Calculated properties

Task: estimate the LDA result for intermetallic AuAg₃ [Cmmm] (remark: doubtful).
Answer: average electron speed at the Fermi level 11.36 10⁵ m/s

Task: estimate the LDA result for AuGaSe2 [P3m1] (at 1 GPa) (remark: doubtful).
Answer: average electron speed at the Fermi level 3.052 10⁵ m/s